First-principles data

PBE0-D3(BJ)/SMD//B3LYP-D4 run on the aqueous cleavage of the Si-O bond of Si(CH3)(OH)2-OSiH3 (a cluster model of a low-k organosilicate) by HF, 3 further explicit waters, etchant at 1 mol/L, associative path (remark: this method missed its lab check; in ωB97M-V/SMD it lies below a neighboring minimum, so is no barrier from that side) finished: Gibbs free energy of the second transition state (H transfer) relative to the separated reactants at 25 °C = 58.4 kJ mol⁻¹, Gibbs free energy of TS3 (Si-O bond cleavage) relative to the separated reactants at 25 °C = 49.7 kJ mol⁻¹
ωB97M-V/C-PCM//B3LYP-D4 run on the aqueous cleavage of the Ge-H bond of GeH(SiH3)(OH)-H (a cluster model of SiGe) by OH⁻, 3 further explicit waters, etchant at 1 mol/L, associative path (remark: this method missed its lab check; no saddle was found, so a constrained structure stands in for it) finished: ΔG‡(TS2) with respect to the separated reactants for Ge–H bond scission at 25 °C = 91.1 kJ mol⁻¹
ωB97M-V/SMD//B3LYP-D4 run on reaction of H3PO4 with Si(OSiH3)2F–OSiH3 (model compound for SiO2) that cleaves the Si–O linkage in aqueous solution, 3 further explicit waters, etchant at 1 mol/L, associative path (remark: this method missed its lab check; in ωB97M-V/SMD it lies below a neighboring minimum, so is no barrier from that side) finished: Gibbs free energy of the second transition state (H transfer) relative to the separated reactants at 25 °C = 56.8 kJ mol⁻¹, Gibbs free energy of TS3 (Si-O bond cleavage) relative to the separated reactants at 25 °C = 56.8 kJ mol⁻¹
PBE0-D3(BJ)/SMD//B3LYP-D4 run on the aqueous cleavage of the Si-O bond of Si(OH)2-O in the ring Si(OH)2O(Si(OH)2O) (a cluster model of strained SiO2) by water, 3 further explicit waters, in pure water, associative path (remark: this method missed its lab check; in ωB97M-V/SMD it lies below a neighboring minimum, so is no barrier from that side) finished: Gibbs free energy of the second transition state (H transfer) relative to the separated reactants at 25 °C = 3.0 kJ mol⁻¹, ΔG(isolated reactants → TS3) at 25 °C with Si-O bond breaking and H transfer in TS3 = 6.0 kJ mol⁻¹
r²SCAN-D4/SMD//B3LYP-D4 run on acidic Si-O hydrolysis of Si(OH)3-OTi(OH)3 (Ti silicate cluster) with H3O⁺(aq), 3 further explicit waters, etchant at 1 mol/L, associative path (remark: this method missed its lab check; in ωB97M-V/SMD it lies below a neighboring minimum, so is no barrier from that side; includes the metal's uptake of water; the metal may hold too few waters; forms with a further bridge, which can be much lower, were left out) finished: Gibbs free energy of the second transition state (H transfer) relative to the separated reactants at 25 °C = 52.7 kJ mol⁻¹
r²SCAN-D4/SMD//B3LYP-D4 run on silicon nitride wet-etch step in which aqueous HF with acetic acid breaks the Si-N bond of the model cluster Si(NH2)3-NH2, 3 further explicit waters, etchant at 1 mol/L, its parts already together, associative path (remark: this method missed its lab check; in ωB97M-V/SMD it lies below a neighboring minimum, so is no barrier from that side) finished: Gibbs free energy of the second transition state (H transfer) relative to the separated reactants at 25 °C = -63.3 kJ mol⁻¹, Gibbs energy ΔG of transition state 3 (silicon–oxygen bond formation) at 25 °C with respect to the reactants at infinite separation = -48.7 kJ mol⁻¹, free energy of the H-transfer transition state TS4 relative to the isolated reactants at 25 °C = -65.6 kJ mol⁻¹
PBE0-D3(BJ)/SMD//B3LYP-D4 run on oxidation of the Si–H bond in Si(OH)F2-H by peracetic acid in aqueous solution, 3 further explicit waters, etchant at 1 mol/L, multistep oxidation (remark: this method missed its lab check; in ωB97M-V/SMD it lies below a neighboring minimum, so is no barrier from that side) finished: Gibbs free energy of the second transition state (H transfer) relative to the separated reactants at 25 °C = 33.4 kJ mol⁻¹
PBE0-D3(BJ)/SMD//B3LYP-D4 run on Si–N bond-breaking reaction between OH⁻ and a cluster mimicking silicon nitride (Si(NHSiH3)2(NH2)-NH2) under aqueous conditions, 3 further explicit waters, etchant at 1 mol/L, associative path (remark: this method missed its lab check; in ωB97M-V/SMD it lies below a neighboring minimum, so is no barrier from that side) finished: Gibbs free energy of the second transition state (H transfer) relative to the separated reactants at 25 °C = 36.0 kJ mol⁻¹, Gibbs free energy of TS3 (Si-N bond cleavage) relative to the separated reactants at 25 °C = 15.3 kJ mol⁻¹
LC-ωPBE-D3(BJ)/SMD//B3LYP-D4 run on H3PO4-facilitated splitting of the Si–N linkage of Si(NH2)3-NHSiH3 (a molecular model of silicon nitride) by water in aqueous media, 3 further explicit waters, etchant at 1 mol/L, associative path (remark: this method missed its lab check; in ωB97M-V/SMD it lies below a neighboring minimum, so is no barrier from that side) finished: Gibbs free energy of the second transition state (H transfer) relative to the separated reactants at 25 °C = -13.7 kJ mol⁻¹, ΔG(separated reactants → TS3) at 25 °C with 3 H transfers in TS3 = -19.7 kJ mol⁻¹, free energy of the H-transfer transition state TS4 relative to the isolated reactants at 25 °C = -55.2 kJ mol⁻¹
r²SCAN-D4/SMD//B3LYP-D4 run on reaction of H3PO4 with Hf(OH)2F–OHf(OH)3 (model compound for HfO2) that cleaves the Hf–O linkage in aqueous solution, 3 further explicit waters, etchant at 1 mol/L, a path on which the metal first binds the new group (remark: this method missed its lab check; in ωB97M-V/SMD it lies below a neighboring minimum, so is no barrier from that side; includes the metal's uptake of water; the metal may hold too few waters; forms with a further bridge, which can be much lower, were left out) finished: Gibbs free energy of the second transition state (H transfer) relative to the separated reactants at 25 °C = -93.6 kJ mol⁻¹
DLPNO-CCSD(T)/CBS//B3LYP-D4 plus ωB97M-V/SMD solvation run on Si–H bond scission by NH3(aq) in the Si(SiH3)3–H cluster model of Si, 3 further explicit waters, etchant at 1 mol/L, direct path with no adduct (remark: this method missed its lab check; in ωB97M-V/SMD it lies below a neighboring minimum, so is no barrier from that side) finished: Gibbs free energy of the second transition state (H transfer) relative to the separated reactants at 25 °C = 166.1 kJ mol⁻¹
ωB97M-V/C-PCM//B3LYP-D4 run on aqueous-phase hydrolysis of the Si-C linkage by H3O⁺ in the Si(OH)3-CH3 cluster representing a low-κ organosilicate dielectric, 3 further explicit waters, etchant at 1 mol/L, dissociative path (remark: this method missed its lab check; no saddle was found, so a constrained structure stands in for it; probably too high, as the hydronium must stay beside the bond) finished: G(TS2) − ΣG(isolated reactants) for the Si–O bond-forming step at 25 °C = 131.5 kJ mol⁻¹
r²SCAN-D4/SMD//B3LYP-D4 run on H3PO4-assisted hydrolysis of the Si–O bond in the SiO2 cluster model Si(OH)2F-OSi(OH)3 in aqueous solution, 3 further explicit waters, etchant at 1 mol/L, associative path (remark: this method missed its lab check; in ωB97M-V/SMD it lies below a neighboring minimum, so is no barrier from that side) finished: TS2 free energy vs. free reactants (2 H transfers, 25 °C) = 33.2 kJ mol⁻¹, Gibbs free energy of TS3 (Si-O bond cleavage) relative to the separated reactants at 25 °C = 41.2 kJ mol⁻¹
LC-ωPBE-D3(BJ)/SMD//B3LYP-D4 run on HF2⁻ attack on a SiH3-SnH3 cluster representing SiGeSn with Si–Sn bond rupture in aqueous medium, 3 further explicit waters, etchant at 1 mol/L, associative path (remark: this method missed its lab check; no saddle was found, so a constrained structure stands in for it) finished: ΔG‡(TS2) with respect to the separated reactants for Si–Sn bond scission at 25 °C = 72.8 kJ mol⁻¹
ωB97M-V/C-PCM//B3LYP-D4 run on reaction of HCl with SiF3–OSi(OH)3 (model compound for SiO2) that cleaves the Si–O linkage in aqueous solution, 3 further explicit waters, etchant at 1 mol/L, its parts already together, associative path (remark: this method missed its lab check; in ωB97M-V/SMD it lies below a neighboring minimum, so is no barrier from that side) finished: Gibbs free energy of the second transition state (H transfer) relative to the separated reactants at 25 °C = 59.3 kJ mol⁻¹
ωB97M-V/C-PCM//B3LYP-D4 run on aqueous cleavage of the Si-O bond of Si(OH)2-O in the ring Si(OH)2O(SiH2O)4 (a cluster model of SiO2) by water, 3 further explicit waters, in pure water, associative path (remark: this method missed its lab check; in ωB97M-V/SMD it lies below a neighboring minimum, so is no barrier from that side) finished: TS2 free energy vs. free reactants (2 H transfers, 25 °C) = 87.8 kJ mol⁻¹, relative Gibbs energy of the third transition state (hydrogen transfer, 25 °C, separated reactants = 0) = 79.2 kJ mol⁻¹, free energy of the Si–O bond-breaking transition state TS4 relative to the isolated reactants at 25 °C = 70.9 kJ mol⁻¹